At the PET-OMAD-S (machine-learned potential) level, the intermetallic Ba2Sr2Ca3(001) surface [No. 2] (17.4 Å thick layer) shows a surface energy of 0.35 J/m².
At the r²SCAN level, the (110) surface of CaRu2Ga3 [Cmcm] (12.1 Å film) shows a work function of 3.84 eV.
According to PET-OMat-S (machine-learned potential), the point defect Li_Au in intermetallic Au2AgIn2Sn [No. 115] (on 1 of 8 sublattice sites) has a substitution energy of 0.33 eV.
At the HSE06@PBE level, the indium aluminum antimonide InAlSb2 [No. 160] shows a calculated band gap of 0.97 eV.